DFT results

hexagonal Au2 Ba1(112̄2) surface [P6/mmm, hexagonal] / r2SCAN+rVV10 / work function: 2.72 eV
tetragonal Mo5Si3 [I4/mcm], (301) surface / r2SCAN / work function: 4.42 eV
BaAg4Cd [Cmmm], (100) surface / PBEsol / work function: 3.69 eV
D022 TaPd₃(001) surface [I4/mmm, tetragonal] / r2SCAN / work function: 4.25 eV
tetragonal Hf2 Mg3 Pt6 Ti1(101) surface [I4/mmm, tetragonal] / r2SCAN / work function: 4.09 eV
orthorhombic Cr2 N3 Zn1(130) surface [Immm, orthorhombic] / r2SCAN / work function: 4.50 eV
TiMo2C2 [P-3m1], (10-12) surface / r2SCAN / work function: 4.18 eV
orthorhombic F1 O4 Ti3(100) surface [Cmcm, orthorhombic] / PBEsol / work function: 3.40 eV
Ti5Pt3 [P63/mcm], (10-11) surface / PBEsol / work function: 3.89 eV
tetragonal Ge1 Ta3(110) surface [P4₂/n, tetragonal] / r2SCAN / work function: 3.74 eV
monoclinic Bi1 Rh6 Sn5(011) surface [P2₁/m, monoclinic] / r2SCAN / work function: 4.44 eV
cubic B1 Dy3 Pb1(310) surface [Pm3̄m, cubic] / PBEsol / work function: 3.17 eV
hexagonal B1 Pt2(101̄0) surface [P6₃/mmc, hexagonal] / r2SCAN / work function: 5.43 eV
ScTi4N5 [Immm], (105) surface / r2SCAN / work function: 2.51 eV
WMo6 [R-3m], (11-20) surface / r2SCAN+D4 / work function: 4.56 eV
trigonal Ga2 Mo1 Sn1 Ta8(0001) surface [P3̄m1, trigonal] / r2SCAN / work function: 4.24 eV